First-principles data

| crystal | symmetry | case | theory | remark | result | experimental value |
|---|---|---|---|---|---|---|
| GdYBi | I4/mmm | - | SevenNet-0 (machine-learned potential) | - | frequency of the highest optical mode at Γ in the computed cell 126.1 cm⁻¹ | - |
| KZn2BO3Cl2 | R32 | - | r²SCAN | - | min. optical phonon freq. at Γ (imag. as negative) 42.81 cm⁻¹ | - |
| SbGaSO6 | P312 | - | r2SCAN+D3(BJ) | - | min. optical phonon freq. at Γ (imag. as negative) -114.7 cm⁻¹; relative permittivity εr (electronic contribution, averaged over directions) 5.361; n_avg (long-wavelength limit, mean over directions) 2.315 | - |
| Ca4Ir2Pt2C3N | Fmmm | on the lattice of Sr4Ir2Pt2C3N | r²SCAN | - | N(E) within ~0.4 eV of EF 0.338 states/eV per atom | - |
| zinc-blende CuO | - | +2.4% uniaxial strain along [110], other dimensions held | MS-B86bl | - | N(E) within ~0.2 eV of EF 1.231 states/eV per atom; average Fermi velocity 2.695 10⁵ m/s; E(ε) − E(0) 2.122 meV per atom; applied uniaxial stress (σ > 0 for tension) 4.172 GPa | - |
| MgCdZnS3 | R3m | - | LMBJ | - | hole eff. mass (directional harmonic avg.) 0.742 m_0 | - |
| ferroelectric LiNbO3 | R3c | +1% biaxial strain in the (11-20) plane, other dimensions held | DD-r2SCANH | - | theoretical smallest valence-to-conduction band gap at the same k-point 5.849 eV | unstrained LiNbO3 (R3c): smallest direct gap 3.8 eV (single crystal, optical absorption) |
| inverse Heusler Mn2CoSi | F-43m | - | r²SCAN | doubtful | min. optical phonon freq. at Γ (imag. as negative) 274.6 cm⁻¹ | - |